Simulation summary

According to r2SCAN with HSE06 band edges, an interstitial H atom in zinc-blende AlN (in the growth regime where the defect forms most readily) has a formation energy with Fermi level at valence band top (charge +1) of -0.45 eV, a formation energy with Fermi level at valence band top (charge 0) of 3.56 eV and a formation energy with Fermi level at valence band top (charge -1) of 5.80 eV.

At the r2SCAN+rVV10 level, SeTeTi (P2/m, monoclinic) shows a nearest neighbours (Ti–Se) of 2.56 Å and a nearest neighbours (Ti–Te) of 2.76 Å.

According to r2SCAN with HSE06 band edges, a S-on-O substitution in CO₅Sr₃ (I4/mcm, tetragonal) (crystallographic site 16l, frac. coords. 0.12 0.62 0.33, growth regime where the defect forms most easily) has a formation energy with Fermi level at valence band top (charge +3) of -1.93 eV, a formation energy with Fermi level at valence band top (charge +2) of -1.24 eV, a formation energy with Fermi level at valence band top (charge +1) of 1.07 eV, a formation energy with Fermi level at valence band top (charge 0) of 2.35 eV, a formation energy with Fermi level at valence band top (charge -1) of 7.87 eV and a formation energy with Fermi level at valence band top (charge -2) of 13.01 eV.

At the HSE level, an ordered Sr₀.₅Ca₀.₅O₂(100) slab (C2, monoclinic) (terminated by O over half a plane of O and SrCa, from the bulk band edges) shows an ionization potential of 7.66 eV.

According to r²SCAN, a CeGe₂Ni(010) slab (Cmcm, orthorhombic) (terminated by Ge over Ce) has a work function of 4.58 eV.

At the r²SCAN level, a B₃Be₂KO₇(001) slab (C2/c, monoclinic) (terminated by O over Be) shows a calculated gap at face of 5.94 eV.

According to r²SCAN, a BiCaLaO₆Sr(101̄) slab (Pc, monoclinic) (terminated by O over O and O) has a mean surface energy of 1.14 J/m² and a mean tensile surface stress averaged over directions of 1.1 N/m.

According to r²SCAN, a Cd₂GeP₄Si(001) slab (I4̄, tetragonal) (terminated by half a plane of P over CdGe, from the bulk band edges) has an electron affinity of 4.00 eV.

At the r2SCAN+U level, an inverse spinel Al₂NiO₄(100) slab (P4₁22, tetragonal) (terminated by half a plane of Ni₂O₄ over NiAl₃O₄, from the bulk band edges) shows an electron affinity of 2.00 eV.

At the r²SCAN level, a BaGe₃Mg₄(102) slab (P4/mmm, tetragonal) (terminated by Mg over Ge) shows an outer atoms move out from slab middle (Mg) of -0.33 Å.

According to r2SCAN+rVV10, 2H-NbSe₂ (P6₃/mmc, hexagonal) has a formation energy of -1.01 eV/atom.

At the r²SCAN level, the (011) surface of Ru7IrO16 (Immm) (ending in O over RuO2, O, Ru, O, RuO2, O, Ru, O and IrO2 and, on the other side, ending in Ru over O, RuO2, O, Ru, O and IrO2) shows a mean surface energy of 1.92 J/m² and a mean tensile surface stress averaged over directions of -0.3 N/m.